We ran r²SCAN on O vacancy with 2 added H atoms near the amorphous La$_2$O$_3$/amorphous SiO$_2$ interface (at a depth of 6.0 Å in amorphous SiO$_2$ from interface 1) (remark: one site in one model; the passivant doesn't stay bonded at the defect; includes a wider rearrangement of the stack; an unsure charge correction; not checked against measurements) and found that its binding energy (positive if bound) relative to 2 separate atoms of interstitial H 3.5 Å into the amorphous SiO$_2$, Fermi level at the VBM of amorphous La$_2$O$_3$ is -1.94 eV.